Formula, Symmetry, Method, Result
cubic InNi₄Mn, #216, r²SCAN, volume magnetization μ0M 0.87 T; Fermi-level spin polarization -28 %
cubic NbTaTiZr, #216, r²SCAN, volume magnetization μ0M 0.24 T; Fermi-level spin polarization 21 %
cubic Cr₂MnTe₄, #227, r2SCAN+rVV10, volume magnetization μ0M 0.68 T; Fermi-level spin polarization 100 %
orthorhombic ZnCuNa₂F₈, #65, r²SCAN, volume magnetization μ0M 0.078 T; Fermi-level spin polarization 100 %
tetragonal Zn₆FeMn, #123, r²SCAN, volume magnetization μ0M 0.61 T; Fermi-level spin polarization -26 %
tetragonal AgNi₉Fe₂, #123, r²SCAN, volume magnetization μ0M 1.07 T; Fermi-level spin polarization -55 %
CoPt2, Cm, r²SCAN, volume magnetization μ0M 0.78 T; Fermi-level spin polarization -46 %
TlUBr4, C2/c, r2SCAN+U, volume magnetization μ0M 0.17 T
tetragonal Pt₂Ni₉Fe, #123, r²SCAN, volume magnetization μ0M 0.90 T; Fermi-level spin polarization -68 %
tetragonal SnMg₄La₅, #123, r²SCAN, volume magnetization μ0M 0.009 T; Fermi-level spin polarization 2 %
orthorhombic Sr₄N₂F₅, #71, r²SCAN, volume magnetization μ0M 0.061 T; Fermi-level spin polarization -100 %
rhombohedral AmNaRb₂I₆, #166, r2SCAN+rVV10, volume magnetization μ0M 0.15 T
triclinic Sn₂CeCsBr₈, #2, r2SCAN+U, volume magnetization μ0M 0.024 T
K2BiF8, C2/m, r²SCAN, volume magnetization μ0M 0.058 T
Mn2Co2NiIrAl2, P-4m2, r²SCAN, volume magnetization μ0M 1.08 T; Fermi-level spin polarization 63 %
cubic VNa₆Br₈, #225, r2SCAN+U+rVV10, volume magnetization μ0M 0.087 T
orthorhombic HfCe₃O₇, #63, r2SCAN+U, volume magnetization μ0M 0.15 T; Fermi-level spin polarization 100 %
Mn5(SO3)2(SO4)(OH)4·2H2O, P21/m, r2SCAN+U, volume magnetization μ0M 0.17 T
orthorhombic GaCoY₂, #38, r²SCAN, volume magnetization μ0M 0.099 T; Fermi-level spin polarization -14 %
hexagonal Bi₃In₃Y₁₀, #189, r²SCAN, volume magnetization μ0M 0.031 T; Fermi-level spin polarization -9 %
monoclinic CuI₂O₆, #11, r2SCAN+rVV10, volume magnetization μ0M 0.092 T
monoclinic Nb₃BrCl₇, #8, r2SCAN+rVV10, volume magnetization μ0M 0.046 T
monoclinic NpRb₂F₇, #15, r²SCAN, volume magnetization μ0M 0.14 T
orthorhombic CoMoSi, #62, r²SCAN, volume magnetization μ0M 0.28 T; Fermi-level spin polarization 34 %